DFT results

BaZnO (space group Cmcm, No. 63); r2SCAN meta-GGA; density 6.35 g/cm³; energy above competing phases 41 meV/atom; cohesive energy 3.94 eV/atom; states at Fermi level 0.10 per eV per atom
CuSn3As5 (space group P-1), no spin; r2SCAN+rVV10; density 5.48 g/cm³; cohesive energy 3.35 eV/atom; states at Fermi level 0.099 per eV per atom
SrInAlO4 (space group Pnma, No. 62); r2SCAN+rVV10; density 4.83 g/cm³; cohesive energy 5.60 eV/atom
Zn2HfSnN4 (space group I-4, No. 82); r2SCAN+rVV10; density 7.51 g/cm³; energy above competing phases 75 meV/atom; cohesive energy 4.70 eV/atom
Sr2InAlO5 (space group P-1, No. 2); r2SCAN meta-GGA; density 5.21 g/cm³; energy above competing phases 7 meV/atom; cohesive energy 5.47 eV/atom
Zn2GaMoO5 (space group R3m, No. 160); r2SCAN+U; density 6.03 g/cm³; energy above competing phases 18 meV/atom
Sr2RhO5 (space group Pna21); r2SCAN meta-GGA; density 5.56 g/cm³; energy above competing phases 7 meV/atom; cohesive energy 4.84 eV/atom
Th11Os14Ta4B2O20 (space group I4/mmm); r2SCAN meta-GGA; density 13.81 g/cm³; energy above competing phases 47 meV/atom; cohesive energy 8.04 eV/atom; states at Fermi level 0.29 per eV per atom
LaNiB (space group Cmce, No. 64); r2SCAN meta-GGA; density 6.83 g/cm³; energy above competing phases 16 meV/atom; cohesive energy 5.34 eV/atom; states at Fermi level 0.72 per eV per atom
Ba3MoOSe4 (space group Pnma); r2SCAN meta-GGA; density 5.55 g/cm³; energy above competing phases 190 meV/atom; cohesive energy 4.63 eV/atom
Bi2CuInO6 (space group Pbca, No. 61); r2SCAN+rVV10; density 8.51 g/cm³; energy above competing phases 30 meV/atom; cohesive energy 4.21 eV/atom
PtTiF4 (space group P-1, No. 2); r2SCAN+U; density 6.85 g/cm³; energy above competing phases 80 meV/atom; states at Fermi level 0.27 per eV per atom
La2Mg3Ge3 (space group Im-3m), no spin; r2SCAN meta-GGA; density 4.78 g/cm³; cohesive energy 3.45 eV/atom; states at Fermi level 0.562 per eV per atom
Cu2MnTiO6 (space group P1, No. 1); r2SCAN+U; density 4.57 g/cm³; energy above competing phases 87 meV/atom
MoBe12 (space group I4/mmm); r2SCAN meta-GGA; density 3.11 g/cm³; energy above competing phases -25 meV/atom; cohesive energy 4.07 eV/atom; states at Fermi level 0.12 per eV per atom; vs expt.: density 3.03 g/cm³ (theoretical density)
BeSnN2 (space group Pmc2_1, No. 26); r2SCAN+rVV10; density 5.90 g/cm³; cohesive energy 4.76 eV/atom
MgSe (space group Fm-3m); r2SCAN meta-GGA; density 3.03 g/cm³; energy above competing phases 147 meV/atom; cohesive energy 3.44 eV/atom; vs expt.: MgSe (phase not stated): cohesive energy 662 kJ/mol (heats of formation); MgSe (rock salt, Fm-3m): density 4.21 g/cm³
ScNbSe4 (space group P3, No. 143); r2SCAN+rVV10; density 5.21 g/cm³; energy above competing phases 60 meV/atom; cohesive energy 4.91 eV/atom; states at Fermi level 0.16 per eV per atom
GeW2O7 (space group C2, No. 5); r2SCAN+U+rVV10; density 8.34 g/cm³; energy above competing phases 54 meV/atom
In2Ge3Sb2 (space group Pm, No. 6); r2SCAN+rVV10; density 5.56 g/cm³; energy above competing phases 52 meV/atom; cohesive energy 3.36 eV/atom; states at Fermi level 0.01 per eV per atom
Ir2OsO6 (space group Pnnm); r2SCAN meta-GGA; density 11.65 g/cm³; energy above competing phases 12 meV/atom; cohesive energy 5.38 eV/atom; states at Fermi level 0.38 per eV per atom
TlRuO3 (space group P-31c); r2SCAN meta-GGA; density 7.00 g/cm³; energy above competing phases -6 meV/atom; cohesive energy 4.43 eV/atom
KAu3GeS4 (space group C2/c, No. 15); r2SCAN meta-GGA; density 5.75 g/cm³; cohesive energy 3.47 eV/atom
YBiCoS5 (space group P1, No. 1); r2SCAN+rVV10; density 5.37 g/cm³; energy above competing phases 53 meV/atom; cohesive energy 4.44 eV/atom; states at Fermi level 0.11 per eV per atom